First-principles data

- a-Al2O3 (7.2 OH/nm²), reaction SiH2Cl2 → SiH2Cl* + Cl* (with one of the surface's OH pulled off it and onto the Si, so that the unit has no bond to the surface), 1.11 nm² cell: r2SCAN+rVV10 (remark: not checked against measurements; a product has no bond to the surface, and might desorb; one patch of a glass that a learned potential made; other bonds change too; the slab has a lower form) reaction energy (from the separated reactants to the adsorbed products) -0.98 eV
- Si(100)-(2×1) surface with one OH and one H per dimer and all OH groups aligned on one side of the row, reaction O-H* + MoCl5 → O-MoCl4* + HCl, 1.18 nm² cell: HSE06-D3(BJ)//r2SCAN+rVV10 with a ωB97M-V cluster correction (remark: not checked against measurements; other bonds change too) reaction energy (from the separated reactants to the adsorbed products) -1.30 eV, reaction energy (from the separated reactants to the separated products) -1.00 eV, desorption energy of the gaseous product 0.31 eV
- bare Ru(0001) slab, reaction MoO2(acac)2 → MoO(acac)2* + O* (MoO2(acac)2 = bis(acetylacetonato)dioxomolybdenum), 1.57 nm² cell: RPBE//r2SCAN+rVV10 (remark: not checked against measurements; other bonds change too) reaction energy (from the separated reactants to the adsorbed products) 0.27 eV
- amorphous HfO2 with 6.7 OH per nm², reaction O-H* + MoOCl4 → O-MoOCl3* + HCl, 1.19 nm² cell: rev-vdW-DF2//r2SCAN+rVV10 (remark: not checked against measurements; one patch of a glass that a learned potential made) reaction energy (from the separated reactants to the separated products) -1.25 eV
- clean TiN(100), reaction CoCp2 → C10H9Co* + H* (by C-H scission, with the H going to the surface's N; CoCp2 = bis(cyclopentadienyl)cobalt), 1.16 nm² cell: optB88-vdW//r2SCAN+rVV10 (remark: not checked against measurements) reaction energy (from the separated reactants to the adsorbed products) -0.01 eV
- bare (001) face of TiSi2 in the C54 structure (Strukturbericht notation), reaction C6H9* + H2 → hexyne + H* at a full inhibitor layer of 3-hexyne (bound by hexyne → C6H9* + H*; 2.6 per nm²), 1.57 nm² cell: r2SCAN+rVV10 (remark: this method missed its lab check on layers' densities and losses; other bonds change too; the slab has a lower form) reaction energy (from the separated reactants to the adsorbed products) -0.39 eV, reaction energy (from the separated reactants to the separated products) 1.75 eV, desorption energy of the gaseous product 2.14 eV
- amorphous Si3N4 with 4.3 F and 4.3 NH per nm², reaction F* + Hf(OtBu)4 → OtBu* + HfF(OtBu)3 (Hf(OtBu)4 = tetrakis(tert-butoxo)hafnium), 1.16 nm² cell: r2SCAN+rVV10 (remark: not checked against measurements; its edge-sharing tetrahedra may be unusually reactive; one patch of a glass that a learned potential made; the slab has a lower form) reaction energy (from the separated reactants to the adsorbed products) -1.72 eV, reaction energy (from the separated reactants to the separated products) -0.30 eV, desorption energy of the gaseous product 1.42 eV
- bare W(110) slab, reaction SiH3(NSi2H6) → SiH2(NSi2H6)* + H* at a full inhibitor layer of butanethiol (bound by BuSH → C4H9S* + ½ H2; 6.1 per nm²), less one molecule per cell,, 1.48 nm² cell: rev-vdW-DF2//r2SCAN+rVV10 (remark: not checked against measurements; other bonds change too; the reference layer relaxed to a lower form) reaction energy (from the separated reactants to the adsorbed products) -1.71 eV
- amorphous MoO3 with 4.1 OH per nm² (a model of molybdenum's native oxide), carrying the product of O-H* + Ru(EtCp)2 → O-Ru(EtCp)* + EtCpH, reaction Ru(EtCp)* + H2 → RuH(EtCp)* + H* (with that H on an atom that held the fragment), 1.46 nm² cell: HSE06-D3(BJ)//r2SCAN+rVV10 (remark: not checked against measurements; one patch of a glass that a learned potential made; the reference surface relaxed to a lower form) reaction energy (from the separated reactants to the adsorbed products) -0.67 eV
- H-passivated Ge(100)-2×1 with each dimer atom bonded to one H, reaction Ge-H* + SiCl4 → Ge-SiCl3* + HCl, 1.28 nm² cell: rev-vdW-DF2//r2SCAN+rVV10 (remark: not checked against measurements) reaction energy (from the separated reactants to the adsorbed products) 0.06 eV, reaction energy (from the separated reactants to the separated products) 0.20 eV, desorption energy of the gaseous product 0.14 eV
- O-precovered Mo(110) (θ = 0.5 ML, threefold hollows, 2×1 structure), reaction RuCp2 → Ru(C5H5)* + C5H5* (RuCp2 = bis(cyclopentadienyl)ruthenium), 1.12 nm² cell: optB88-vdW//r2SCAN+rVV10 (remark: not checked against measurements) reaction energy (from the separated reactants to the adsorbed products) -1.08 eV
- methylated amorphous SiO2 (a model of SiOCH), with 2.8 Si-CH3 and 1.4 OH per nm², reaction O-H* + Ir(MeCp)(chd) → O-Ir(MeCp)(chd·H)* (Ir(MeCp)(chd) = (1,3-cyclohexadiene)(methylcyclopentadienyl)iridium), 1.45 nm² cell: r2SCAN+rVV10 (remark: not checked against measurements; one patch of a glass that a learned potential made; the slab may have a lower form) reaction energy (from the separated reactants to the adsorbed products) -0.57 eV
- Si0.5Ge0.5(100) surface with each dimer's Si bearing OH and its Ge bearing H, on alternate sides of the dimer row, reaction Ge-H* + Ru(EtCp)2 → Ge-Ru(EtCp)* + EtCpH (Ru(EtCp)2 = bis(ethylcyclopentadienyl)ruthenium) at a full inhibitor layer of (dimethylamino)trimethylsilane (bound by SiMe3(NMe2) + H* → SiC3H9* + C2H7N; 3.3 per nm²), less one molecule per cell,, 1.22 nm² cell: HSE06-D3(BJ)//r2SCAN+rVV10 (remark: not checked against measurements; one random arrangement of the alloy) reaction energy (from the separated reactants to the adsorbed products) 1.23 eV
- native cobalt oxide, modelled as wurtzite CoO(0001) with 5.7 bridging OH/nm², reaction Ru(tmm)(CO)3 → Ru(tmm)(CO)2* + CO (Ru(tmm)(CO)3 = tricarbonyl(trimethylenemethane)ruthenium) at a full inhibitor layer of butanethiol (bound by BuSH + OH* → C4H9S* + H2O; 5.7 per nm²), less one molecule per cell,, 1.40 nm² cell: HSE06-D3(BJ)//r2SCAN+rVV10 (remark: not checked against measurements; other bonds change too) reaction energy (from the separated reactants to the adsorbed products) 2.01 eV, reaction energy (from the separated reactants to the separated products) 1.76 eV
- bare Cu(111) slab, reaction C6H9* + H2O → BuCCH + OH* at a full inhibitor layer of 1-hexyne (bound by BuCCH → C6H9* + ½ H2; 6.1 per nm²), 1.48 nm² cell: r2SCAN+rVV10 (remark: this method missed its lab check on layers' densities and losses; other bonds change too) reaction energy (from the separated reactants to the separated products) 1.46 eV, desorption energy of the gaseous product 1.47 eV
- hydroxylated wz-ZnO(0001) slab with a bridging OH surface density of 5.6 nm⁻², reaction Mo(CO)6 → Mo(CO)5* + CO, 1.08 nm² cell: rev-vdW-DF2//r2SCAN+rVV10 (remark: not checked against measurements; the polar slab has an unscreened field) reaction energy (from the separated reactants to the adsorbed products) -0.19 eV, reaction energy (from the separated reactants to the separated products) 0.03 eV, desorption energy of the gaseous product 0.22 eV
- bare W-terminated WC(0001), reaction RuCp2 → C10H9Ru* + H* (by C-H scission; RuCp2 = bis(cyclopentadienyl)ruthenium), 0.88 nm² cell: rev-vdW-DF2//r2SCAN+rVV10 (remark: not checked against measurements) reaction energy (from the separated reactants to the adsorbed products, with the surface annealed) -3.21 eV
- bare TaN(100) (cubic, distorted), reaction pyridine → C5H4N* + H* (by C-H scission, with the H going to the surface's N), 1.54 nm² cell: RPBE//r2SCAN+rVV10 (remark: not checked against measurements; a structure isn't fully relaxed; its electronic state is in doubt; the ideal slab's distortion is peculiar to this cell) reaction energy (from the separated reactants to the adsorbed products, with the surface annealed) -0.21 eV
- amorphous Ta2O5 with 4.7 OH per nm², carrying the product of Mo(cht)(CO)3 → Mo(cht)(CO)2* + CO, reaction Mo(cht)(CO)2* + H2 → MoH(CO)2(cht·H)* (with further changes of bonds), 1.27 nm² cell: HSE06-D3(BJ)//r2SCAN+rVV10 (remark: not checked against measurements; one patch of a glass that a learned potential made; other bonds change too; the slab has a lower form) reaction energy (from the separated reactants to the adsorbed products) 0.21 eV
- amorphous WO3 with 4.1 OH per nm² (a model of tungsten's native oxide), carrying the product of O-H* + RuCpEt(CO)2 → O-Ru(C5H5)(CO)2* + C2H6, reaction Ru(C5H5)(CO)2* + H2 → RuH(CO)2* + CpH, 1.46 nm² cell: HSE06-D3(BJ)//r2SCAN+rVV10 (remark: not checked against measurements; one patch of a glass that a learned potential made; the precursor's own reaction is doubtful) reaction energy (from the separated reactants to the separated products) 0.98 eV
- bare Co(0001), reaction RuCpEt(CO)2 → Ru(C5H5)(CO)2* + Et* (RuCpEt(CO)2 = dicarbonyl(cyclopentadienyl)(ethyl)ruthenium), 0.84 nm² cell: r2SCAN+rVV10 (remark: not checked against measurements; a structure isn't fully relaxed) reaction energy (from the separated reactants to the adsorbed products, with the surface annealed) -3.02 eV
- hydroxylated hexagonal La2O3(0001), with 10.0 OH per nm², reaction MoCl5 → MoCl4* + Cl*, 1.20 nm² cell: optB88-vdW//r2SCAN+rVV10 (remark: not checked against measurements; other bonds change too; the slab has a lower form; the surface has many forms, and lower ones may exist) reaction energy (from the separated reactants to the adsorbed products) -4.13 eV
- clean CoSi2(111) surface with Si-Co-Si trilayer termination, reaction MoCl5 → MoCl4* + Cl* at a full inhibitor layer of (dimethylamino)trimethylsilane (bound by SiMe3(NMe2) → SiC5H14N* + H*; 2.7 per nm²), less one molecule per cell,, 1.10 nm² cell: r2SCAN+rVV10 (remark: not checked against measurements) reaction energy (from the separated reactants to the adsorbed products) -2.98 eV
- disordered RuO2 on Ru(0001) with an OH density of 3.8 nm⁻² (ruthenium native-oxide model), reaction [C4H9S]* + MoCl5 → Cl* + [C4H9S]MoCl4 at a full inhibitor layer of butanethiol (bound by BuSH + OH* → C4H9S* + H2O; 3.8 per nm²), 1.57 nm² cell: rev-vdW-DF2//r2SCAN+rVV10 (remark: not checked against measurements; its electronic state is in doubt; one patch of a glass that a learned potential made) reaction energy (from the separated reactants to the adsorbed products) -1.15 eV, reaction energy (from the separated reactants to the separated products) 0.29 eV